At the DFT-PBEsol level, Mn-site vanadium in FeMn$_{2}$Ge (space group P4/mmm, #123) (1 in 16) (remark: doubtful) shows a unit cell dimension a of 3.624 Å, a unit-cell parameter c of 3.561 Å, a doped-site bond distance d$_{avg}$, averaged over the 12 nearest neighbours of 2.560 Å and an atomic volume change ΔΩ/Ω$_{0}$ of 0.548 %.
At the DFT-r2SCAN level, a Zn$_{Ga}$ center (site 4 of 4) in ordered Ga$_{0.8}$Al$_{0.2}$P$_{0.8}$Sb$_{0.2}$ (space group Cm, #8) (1 in 12) shows a unit cell dimension a of 13.15 Å, a unit cell dimension b of 3.896 Å, a unit-cell parameter c of 9.727 Å, a doped-site bond distance d$_{avg}$, averaged over the 4 nearest neighbours of 2.380 Å and an atomic volume change ΔΩ/Ω$_{0}$ of -0.360 %.